formula; symmetry; theory; remark; formation energy per atom [eV/atom]
SrIrAl4Si2; P4/mmm; HSE06 hybrid DFT; -; -0.6
scandium niobium carbide ScNbC2; R-3m; r2SCAN-L; -; -0.8
NbTi3Si2Ge2; Pm; DFT (PBEsol); -; -0.7
Ca-Cu-Al compound CaCuAl; P-62m; DFT-LDA; -; -0.3
RbCdYBrCl5; P1; DFT-LDA; doubtful: it includes the strain energy of another functional's geometry; -2.0
CsGeSb; P3m1; vdW-DF3-opt2; -; -0.3
Ti-Ru-Cu compound TiRuCu; I4mm; HSE06 hybrid DFT; doubtful: it includes the strain energy of another functional's geometry; -0.3
Sr-Au-Ga compound SrAu2Ga; R-3m; r2SCAN meta-GGA; -; -0.6
aluminum monotelluride; C2/m; rVV10; -; -0.4
VNi; Pm-3m; DFT (PBEsol); -; 0.0
CdGaAsSe; R3m; HSE06 hybrid DFT; -; -0.6
tin mercury sulfide SnHgS2; P3m1; HSE06 hybrid DFT; -; -0.3
Hf-Ti-Mo-Ga compound Hf5TiMo2Ga4; Cm; r2SCAN+SOC; -; -0.4
Ti2CSi; Pmn21; MS1; -; -0.5
KCuCdS2; Cmme; PET-OMAD-S (machine-learned potential); -; -0.7
magnesium indium aluminum telluride MgInAlTe4; I-4; WC; doubtful: it includes the strain energy of another functional's geometry; -0.5